Computed values

compound	symmetry	case	method	remark	a_iso(²⁷Al) [MHz]	b(²⁷Al) = (A∥ − A_iso)/2 [MHz]
α-aluminum oxide	No. 167	Y_Al–Si_Al, charge 0, spin 1/2, about C3 symmetry, nucleus: Al with 6 O at 1.83 to 2.01 Å, 3.39 Å from the atom with the most spin, mean of 3 alike	HSE	this charge is never the stable one; the isotropic part lacks core polarization	6.59	0.61
aluminum nitride	-	Ca_Al center, charge 0, spin 1/2, about Cs symmetry, nucleus: Al with 4 N at 1.86 to 1.90 Å, 1.9 Å from the atom with the most spin, mean of 2 alike	PBEsol on HSE06 geometries	the isotropic part lacks core polarization	-18.9	0.44
monoclinic zirconium dioxide	No. 14	H_i–Al_Zr, charge +1, spin 1/2, about C1 symmetry, nucleus: Al with 6 O at 1.88 to 2.17 Å, part of the defect, 2.95 Å from the atom with the most spin	HSE	a lower, rearranged state exists; the isotropic part lacks core polarization	-1.44	0.55
h-BN	P63/mmc	Al on B's site next to Be on B's site, at the measured lattice, charge 0, spin 1/2, about C1 symmetry, nucleus: Al with 4 N at 1.75 to 2.03 Å, part of the defect, 1.79 Å from the atom with the most spin	HSE	the isotropic part lacks core polarization	-35.3	4.88
zircon-type ZrSiO4	-	H_i–Al_Si, charge +1, spin 1/2, about C1 symmetry, nucleus: Al with 4 O at 1.68 to 1.81 Å, part of the defect, 1.81 Å from the atom with the most spin	r²SCAN on HSE06 geometries	the isotropic part lacks core polarization	-20.5	1.18
wurtzite GaN	P63mc	Al on Ga's site next to Ca on Ga's site, charge 0, spin 1/2, about C1 symmetry, nucleus: Al with 4 N at 1.84 to 1.91 Å, part of the defect, 5.34 Å from the atom with the most spin	PBEsol on HSE06 geometries	the isotropic part lacks core polarization	-1.46	0.12